{"compound": "carborundum (SiC)", "space_group": "P6_3mc", "system": "O on C's site at the C core of the basal 90° Shockley partial, 4H polytype, Burgers vector 1/3⟨1-100⟩, line along ⟨11-20⟩, glide plane (0001), core structure: glide set, with the double-period reconstruction, one defect per 12.3 Å of line", "method": "HSE06 on r²SCAN geometries", "remark": "the same calculation in r2SCAN missed its lab check in Si", "defect–dislocation binding energy at EF = EV + 0.49 eV, positive for attraction [eV]": 0.62, "defect–dislocation binding energy at EF = EV + 2.91 eV, positive for attraction [eV]": 4.15}
{"compound": "Mg/Hf co-substituted wurtzite GaN with cation-site fractions of 8.33% Mg and 8.33% Hf", "system": "(0001) film, in-plane biaxial strain 0%, a single quasi-random Ga40Mg4Hf4N48 configuration", "method": "r²SCAN+rVV10", "average AIM (Bader) charge of Ga [e]": 1.66, "average AIM (Bader) charge of Mg [e]": 1.70, "average AIM (Bader) charge of Hf [e]": 2.33, "average AIM (Bader) charge of N [e]": -1.72}
{"compound": "gas-phase dissociative ionization e⁻ + Ta(NtBu)F2 → Ta(NtBu)F⁺ + F + 2 e⁻", "method": "r²SCAN-D4//ωB97X-D3(BJ)", "remark": "not checked against measurements", "thermodynamic threshold (T = 0 K) [eV]": 13.70}
{"compound": "gaseous YCl2(NCO)", "system": "name: dichloro(isocyanato)yttrium", "method": "ωB97M-V//ωB97X-D3(BJ)", "remark": "not checked against measurements", "vertical IE [eV]": 10.92, "adiabatic ionisation energy [eV]": 10.34, "vertical EA [eV]": 1.33, "adiabatic electron affinity (AEA) [eV]": 1.49, "vertical detachment energy of the anion [eV]": 1.69}
{"compound": "gaseous InCl(NEt2)", "system": "name: chloro(diethylamido)indium", "method": "r²SCAN-D4//ωB97X-D3(BJ)", "remark": "not checked against measurements; the ion is at best metastable", "adiabatic ionisation energy [eV]": 6.99}
{"compound": "supported cluster of 4 gold atoms on bare β-Mo2N(001)", "system": "without surface reaction", "method": "r²SCAN+rVV10", "remark": "this method missed its lab check; the slab's magnetism may be an artefact", "energy of the heaped or upright form less the flat-lying form [eV]": 1.70}
{"compound": "bare Co(0001)", "system": "acetylacetone (enol) adsorbed, 0.84 nm² cell, gas at 10 Pa", "method": "transition-state theory on optB88-vdW//r²SCAN+rVV10", "remark": "not checked against measurements", "log10(equilibrium coverage) of the molecularly adsorbed species at 250 °C, as a fraction of sites and with reactions neglected": -5.4}
{"compound": "Cl on O's site in amorphous InGaZnO4", "system": "at an O site originally bonded to Ga at 1.83 Å, In at 2.11 Å, In at 2.18 Å, In at 2.27 Å, Fermi level at the conduction band minimum, against ½Cl2 and ½O2", "method": "HISS", "remark": "a learned potential made the glass; not checked against measurements; one site in one model; a lower form of another sort isn't counted", "ΔEf (charge +1) [eV]": 3.60}
{"compound": "Rh", "space_group": "Fm-3m", "system": "Nb on Rh's site next to a vacancy of Rh, in the lowest form on its migration path", "method": "DFT-r2SCAN", "remark": "a rival form or path lies close; the same calculation in PBEsol missed its lab check", "lowest principal value of the force dipole tensor (positive when it dilates the crystal) [eV]": -4.6, "middle principal value of the elastic dipole tensor Pij (positive = expands the crystal) [eV]": -2.1, "elastic dipole tensor, max. principal value (> 0 for expansion) [eV]": -1.8}
{"compound": "clean TiN(100)", "system": "imidazole adsorbed, 1.16 nm² surface unit cell, gas-phase pressure of 10 Pa", "method": "transition-state theory on r²SCAN+rVV10", "remark": "not checked against measurements; its electronic state is in doubt", "log10(equilibrium coverage) of the molecularly adsorbed species at 250 °C, as a fraction of sites and with reactions neglected": -2.4}
{"compound": "wurtzite AlN", "space_group": "P63mc", "system": "interstitial H next to interstitial N, charge -2, Cs symmetry, local vibrational mode: the 3rd highest of 4", "method": "DFT-r2SCAN", "mode kinetic energy fraction on the defect H": 0.92, "polar angle θ of the displacement relative to c (defect H) [°]": 14}
{"compound": "H-terminated Si(001)-(2×1)", "system": "reaction SiHCl(g) + H* → SiH2Cl* (insertion in a surface bond) at a surface Ge atom next to Si, surface supercell of 2.36 nm²", "method": "r²SCAN+rVV10", "ZPE shift of the forward reaction barrier, from the adsorbed state [eV]": -0.03, "difference in zero-point energy between the transition state and the separated reactants [eV]": 0.03, "zero-point vibrational energy (ZPVE) correction to the adsorption energy of the reactant before it reacts [eV]": 0.06, "zero-point energy correction to the reaction energy from the separated reactants to the product [eV]": 0.11}